Calculated properties

- CuAgGaAlTe4 [C2]: HSE06 mass density 5.539 g/cc, average nearest-neighbour interatomic distance 2.632 Å, average distance d_avg from Cu to the 4 nearest atoms 2.595 Å, average distance d_avg from Ag to the 4 nearest atoms 2.760 Å
- ordered PbS0.75Se0.25 [Pmmm], neutral S_Se defect, 32-atom simulation cell: GW (G0W0 from r2SCAN) computed largest energy gap near the Fermi level 0.687 eV, computed gap between the highest occupied and lowest unoccupied levels 0.687 eV
- Tl6SBr4 [P4/mnc]: r²SCAN length of lattice vector a 8.812 Å, c-axis length 9.443 Å
- CuCo2Ta [Fm-3m], Nb_Ta defect, 1 of 8 replaced: PBEsol substitution energy E_sub 0.20 eV
- (001)-oriented TiK2Br4I2 surface [C2/m], 18.7 Å thin film: rev-vdW-DF2 (remark: doubtful: it includes the strain energy of another functional's geometry) surface formation energy 0.12 J/m2
- (100)-oriented Ni2PtRu3 surface [Pmma], 7.4 Å thin film: HSE06 computed bandgap 0.00 eV
- ordered PtS0.8Se1.2 [P3m1]: MVS computed largest energy gap near the Fermi level 0.301 eV, computed gap between the highest occupied and lowest unoccupied levels 0.301 eV
- (11-20)-oriented BiCsSTe surface [R3m], 8.7 Å thin film: r2SCAN+D4 electron affinity 2.26 eV
- lithium hexachlorohafnate (Li2HfCl6), Br_Cl defect in a sheet, 1 of 24 replaced: PBEsol IP 7.71 eV
- La2Au3AgAl4 [P-4m2], neutral Al vacancy (site 1 of 3), 30-atom cell, from the pure elements: PBEsol formation energy E_f 2.17 eV
- ordered SnGe1.5Si0.5N4 [Imm2], Bi_Ge defect (4-fold site), 1 of 6 replaced: r²SCAN (remark: doubtful) net spin magnetisation per cell 0.248 μ_B, largest local spin magnetic moment μ_spin 0.055 μ_B
- Ge2PtS2Te2 [C2/m], two-dimensional structure, N = 2 layers: HSE06+D3 computed bandgap 1.13 eV